Calculated properties

formula; case; functional; remark; result
dissociation of adsorbed CHCO into adsorbed CHC and O on Ru(101̄1); -; rev-vdW-DF2; this method missed its lab check; activation energy from the adsorbed reactant 0.78 eV
MoO₂Cl₂* → MoOCl₂* + O* on Mo(110) precovered with 14.3 Zn/nm²; simulation cell of 1.12 nm² in the surface plane; rev-vdW-DF2; this method missed its lab check on clean surfaces' barriers; "activation energy from the adsorbed reactant 1.32 eV; TS energy vs. gas-phase reactant 0.05 eV; change in transition-state energy from the clean surface, with both energies relative to the gas 4.75 eV"
dissociation of adsorbed CHCHCHCCHC into adsorbed CCHCHCCHC and H on Rh(111); -; rev-vdW-DF2; this method missed its lab check; activation energy from the adsorbed reactant 0.34 eV